formula  symmetry  method  computed lowest direct bandgap [eV]
rhombohedral strontium nitride chloride  R-3m  HSE  2.92
Al2SiTe  P-4m2  HSE  1.83
tetragonal Sc2MoO6  P42/mnm  HSE  3.08
half-Heusler NaCdAs  -  HSE  0.21
weberite-type Na2Te2O7  -  HSE  2.71
hexagonal LiSrP  P63/mmc  HSE  2.17
vaterite-type gadolinium borate  C2/c  HSE  7.01
TaWO5  C2/c  HSE  1.58